Calculated properties

## atomic F adsorbed on TiN(111), with a full layer of NH in the places of the next N, coverage 1.08 per nm²
r²SCAN+rVV10 results
remark: an idealized termination; a bond of the surface opens
closest bonding distance of adsorbate F to surface Ti: 1.78 Å